Computed values

compound & space group & case & functional & remark & result \\
\hline
cubic zirconium oxide sulfide & - & $\mathrm{N_{O}}$ defect & r²SCAN with HSE06 band edges & - & emission width at 300 K (electron capture at charge 0) 0.44 eV \\
zinc-blende GaAs & F-43m & Ga on As's site next to a vacancy of As & HSE06 hybrid DFT & Ga_As–v_As(-3) can rearrange into a lower defect; Ga_As–v_As can rearrange into a lower defect & transition level above valence band (-1/-3) 1.19 eV; transition level below conduction band (-1/-3) 0.16 eV \\
TaW$_{3}$ & #63 & neutral $\mathrm{v_{Ta}}$ defect, under tantalum-rich conditions & r2SCAN meta-GGA & ends as W on Ta's site beside a vacancy of W & defect formation energy 4.27 eV \\
Mg$_{3}$Sn$_{2}$O$_{7}$ & #36 & (110) slab, top layer O, then Mg, from the bulk band edges & HSE06 hybrid DFT & - & electron affinity 3.83 eV \\
W$_{2}$SeS$_{3}$ & #187 & (0001) slab, top layer S, then W, S, S, W, S and S, from the bulk band edges & HSE06 hybrid DFT & - & ionization energy 5.42 eV \\
Sr$_{2}$MgTeO$_{6}$ & #12 & $\mathrm{Al_{Mg}}$ defect & r²SCAN with HSE06 band edges & - & unpaired electrons (charge +1) 0.00; unpaired electrons (charge 0) 1; unpaired electrons (charge -1) 0.00 \\
olivine magnesium orthogermanate & - & (010) slab, top layer a half-occupied layer of Mg, then O, from the bulk band edges & r2SCAN meta-GGA & - & ionization energy 7.26 eV \\
CaMg2Bi2 & P-3m1 & (0001) surface, ending in half a plane of Ca over Bi & r²SCAN+rVV10 & - & outer atoms move out from slab middle (Ca) -0.63 Å \\